| formula | case | method | remark | water coverage [H2O per nm²] |
|---|---|---|---|---|
| (100) surface of body-centred tetragonal (P42/mnm) AlN | Δμ_H2O = -1.5 eV relative to a free H2O molecule at 0 K, lowest-energy termination found | r²SCAN+rVV10 | not checked against measurements | 9.2 |
| (001) surface of rutile (P42/mnm) GeO2 | Δμ_H2O = -1.5 eV relative to a free H2O molecule at 0 K, lowest-energy termination found | r²SCAN+rVV10 | not checked against measurements | 5.2 |